| formula | symmetry | functional | density [g/cm³] | energy above competing phases [meV/atom] | cohesive energy [eV/atom] |
|---|---|---|---|---|---|
| CaGe(BO$_3$)$_2$ | R$\bar{3}$ | r2SCAN meta-GGA | 3.82 | 6 | 6.14 |